Within rev-vdW-DF2//r2SCAN+rVV10, the reaction Mo(CO)6 → Mo(CO)5* + CO on wurtzite ZnO(0001) surface hydroxylated with 5.6 OH/nm² at bridging sites (1.08 nm² supercell) (remark: not checked against measurements; the polar slab has an unscreened field) is found to have a reaction energy (from the separated reactants to the adsorbed products) of -0.19 eV, a reaction energy (from the separated reactants to the separated products) of 0.03 eV and a desorption energy of the gaseous product of 0.22 eV.
Within optB88-vdW//r2SCAN+rVV10, the reaction O-H* + Ru(tmm)(CO)3 → O-Ru(CO)3(tmm·H)* (Ru(tmm)(CO)3 = tricarbonyl(trimethylenemethane)ruthenium) on (3 OH + 1 H2O) per 4 top Ga atoms on GaN(0001) (1.05 nm² supercell) (remark: not checked against measurements; includes a surface proton's move; other bonds change too; the polar slab has an unscreened field; the slab has a lower form) is found to have a reaction energy (from the separated reactants to the adsorbed products, with the surface annealed) of -0.09 eV.
Within optB88-vdW//r2SCAN+rVV10, the reaction MoCl5 → MoCl3* + Cl* + Cl* (in which further bonds part too) on pristine tetragonal W2N(001) adopting the β-Mo2N structure (1.46 nm² supercell) (remark: not checked against measurements; its electronic state is in doubt; other bonds change too; the slab has a lower form) is found to have a reaction energy (from the separated reactants to the adsorbed products, with the surface annealed) of -7.43 eV.
The reaction CoCp(CO)2 → Co(C5H5)(CO)* + CO (CoCp(CO)2 = dicarbonyl(cyclopentadienyl)cobalt) on amorphous HfO2 with 6.7×10¹⁴ OH/cm² (1.19 nm² supercell) was studied in rev-vdW-DF2//r2SCAN+rVV10 (remark: not checked against measurements; one patch of a glass that a learned potential made; other bonds change too), where its reaction energy (from the separated reactants to the adsorbed products) equals 0.51 eV, its reaction energy (from the separated reactants to the separated products) equals 0.72 eV and its desorption energy of the gaseous product equals 0.21 eV.
The reaction Ru(tmm)(CO)3 → Ru(tmm)(CO)2* + CO* (Ru(tmm)(CO)3 = tricarbonyl(trimethylenemethane)ruthenium) at a full inhibitor layer of butanoic acid (bound by nPrCOOH → C4H7O2* + ½ H2; 5.6 per nm²), less one molecule per cell, on clean TiN(100) (1.78 nm² supercell) was studied in optB88-vdW//r2SCAN+rVV10 (remark: not checked against measurements; its electronic state is in doubt), where its reaction energy (from the separated reactants to the adsorbed products) equals 0.42 eV.
The reaction O-[C10H23Si]* + MoO2Cl2 → O-MoOCl2(O[C10H23Si])* at a full inhibitor layer of (dimethylamino)dimethyl(octyl)silane (bound by SiMe2(nOct)(NMe2) + H* → SiC10H23* + C2H7N; 2.7 per nm²) on amorphous Al2O3 with 7.2 OH per nm² (1.11 nm² cell) was studied in optB88-vdW//r2SCAN+rVV10 (remark: not checked against measurements; one patch of a glass that a learned potential made; the slab has a lower form), where its reaction energy (from the separated reactants to the adsorbed products) equals -0.90 eV.
The reaction [C5H7O2]* + MoCl5 → Cl* + [C5H7O2]MoCl4* at a full inhibitor layer of acetylacetone (enol) (bound by Hacac + OH* → C5H7O2* + H2O; 2.5 per nm²) on disordered RuO2/Ru(0001) with 3.8 OH nm⁻², a stand-in for ruthenium's native oxide (1.57 nm² supercell) was studied in r2SCAN+rVV10 (remark: not checked against measurements; one patch of a glass that a learned potential made), where its reaction energy (from the separated reactants to the adsorbed products) equals 0.19 eV.
Within HSE06-D3(BJ)//r2SCAN+rVV10, the reaction [C2H3O2]* + RuCpEt(CO)2 → [C2H3O2]Ru(C5H5)Et(CO)* + CO (RuCpEt(CO)2 = dicarbonyl(cyclopentadienyl)(ethyl)ruthenium) at a full inhibitor layer of acetic acid (bound by AcOH + OH* → C2H3O2* + H2O; 3.4 per nm²) on amorphous SiO2 with 4.1×10¹⁴ OH/cm² (1.45 nm² supercell) (remark: not checked against measurements; one patch of a glass that a learned potential made; the slab has a lower form) is found to have a reaction energy (from the separated reactants to the adsorbed products) of 1.00 eV and a reaction energy (from the separated reactants to the separated products) of 1.22 eV.
The reaction O-H* + Ru(PhEt)(Et-chd) → O-Ru(PhEt)(Et-chd·H)* (Ru(PhEt)(Et-chd) = (1-ethyl-1,4-cyclohexadiene)(ethylbenzene)ruthenium) on amorphous Si2N2O functionalized with NH2 at 1.7/nm², OH at 3.4/nm² and NH at 3.4/nm² (1.18 nm² supercell) was studied in optB88-vdW//r2SCAN+rVV10 (remark: not checked against measurements; its edge-sharing tetrahedra may be unusually reactive; one patch of a glass that a learned potential made; the slab has a lower form), where its reaction energy (from the separated reactants to the adsorbed products) equals -0.68 eV.
Within r2SCAN+rVV10, the reaction Si-H* + Ru(dmbd)(CO)3 → Si-Ru(CO)3(dmbd·H)* (Ru(dmbd)(CO)3 = tricarbonyl(2,3-dimethylbutadiene)ruthenium) on 4H-SiC(0001), with one H on each top Si atom (0.98 nm² cell) (remark: not checked against measurements; on the hexagonally stacked one of this polytype's two terraces) is found to have a reaction energy (from the separated reactants to the adsorbed products) of 1.26 eV.
Within rev-vdW-DF2//r2SCAN+rVV10, the reaction [C2H5O]* + HfCl4 → Cl* + [C2H5O]HfCl3 at a full inhibitor layer of ethanol (bound by EtOH → C2H5O* + ½ H2; 7.8 per nm²), less one molecule per cell, on distorted bare cubic TaN(100) surface (1.54 nm² supercell) (remark: not checked against measurements; in the adsorbed product the ligand only bridges to the surface; its electronic state is in doubt; the ideal slab's distortion is peculiar to this cell) is found to have a reaction energy (from the separated reactants to the adsorbed products) of 1.66 eV.
The reaction Cu(hfac)2 → Cu(hfac)* + hfac* (Cu(hfac)2 = bis(hexafluoroacetylacetonato)copper) at a full inhibitor layer of aniline (bound by aniline → C6H6N* + ½ H2; 1.9 per nm²), less one molecule per cell, on bare Ru(0001) (1.57 nm² cell) was studied in rev-vdW-DF2//r2SCAN+rVV10 (remark: not checked against measurements), where its reaction energy (from the separated reactants to the adsorbed products) equals -3.77 eV.